the reaction AlH(CH3)2* → Al(CH3)2* + H* on Al/Ni-terminated NiAl(110) precovered with 7.5 Cl per nm², 0.94 nm² cell by optB88-vdW//rev-vdW-DF2 (remark: the same calculation in rev-vdW-DF2 missed its lab check on clean surfaces' barriers; the saddle has no imaginary mode on a rigid slab; the saddle is mainly another motion than the bond's breaking) -> apparent activation energy relative to the gas-phase reactant -1.53 eV, change in transition-state energy from the clean surface, with both energies relative to the gas 0.11 eV
reaction Ir(hfac)(CO)2* → Ir(hfac)(CO)* + CO* on Ir(211) precovered with 7.7 CO per nm², 1.82 nm² cell, hfac: hexafluoroacetylacetonate by optB88-vdW//rev-vdW-DF2 (remark: the same calculation in rev-vdW-DF2 missed its lab check on clean surfaces' barriers) -> apparent activation energy relative to the gas-phase reactant -1.21 eV, change in transition-state energy from the clean surface, with both energies relative to the gas 2.90 eV
*SiH4 → *SiH3 + *H on Rh(111) predosed with fluorine to 11.9 atoms nm⁻², surface cell area 1.01 nm² by optB88-vdW//rev-vdW-DF2 (remark: the same calculation in rev-vdW-DF2 missed its lab check on clean surfaces' barriers) -> apparent activation energy relative to the gas-phase reactant -0.10 eV
*HCHO → *CH2 + *O on Mo(110) predosed with bromine to 6.2 atoms nm⁻², surface cell area 1.12 nm² by r2SCAN+rVV10//rev-vdW-DF2 (remark: the same calculation in rev-vdW-DF2 missed its lab check on clean surfaces' barriers; any barrier to entering the layer is left out) -> apparent activation energy relative to the gas-phase reactant -1.65 eV